Calculated properties

Compound	Space group	Method	Spin splitting ΔEVB [meV]	Spin-splitting parameter α of the valence band [eV Å]	Conduction-band spin splitting Δc [meV]	SOC-induced spin-splitting parameter α (conduction band) [eV Å]
Ba₄AsPCl₂	P2/m	r2SCAN+SOC	0.00	0.00	0.00	0.00